rev-vdW-DF2+SOC predicts that UNI in P4/nmm (remark: doubtful) has a calculated band gap of 0.0 eV.
LDA gives TiSiGe in #43 (+1% uniaxial strain parallel to [100]) a calculated band gap of 0.0 eV.
revPBE0 gives Zn₃Cd₅S₈ in #6 a calculated band gap of 3.2 eV.
DD-r²SCANH gives XeF₄ in #87 ([001]–[110] shear strain: +1.5%) a calculated band gap of 7.9 eV.
HSEsol gives CoFe₈Pd₃ in #10 a calculated band gap of 0.0 eV.
r2SCAN gives RhCo₃Ni₂Ga₆ in #139 a calculated band gap of 0.0 eV.
HSE06 gives ZrNb₂Ti₃Ge₂Si in #38 ((010)-plane biaxial strain: +2.4%) a calculated band gap of 0.0 eV.
HSE06 gives CaCdC₂O₆ in #148 a calculated band gap of 5.5 eV.
PBEsol predicts that Pb₂HgSnSe₂S₂ in #6 has a calculated band gap of 0.0 eV.
LDA+SOC predicts that Cr3Si-type V₃Ge has a calculated band gap of 0.0 eV. When it is measured, the band gap is 0 eV (A15, a metal, no gap).
PBEsol predicts that LaAlSe₂ in #8 (keeping the LaGaSe₂ lattice) has a calculated band gap of 0.2 eV.
r2SCAN gives Ca3Mg6Sb2NAs3 in P31m a calculated band gap of 1.9 eV.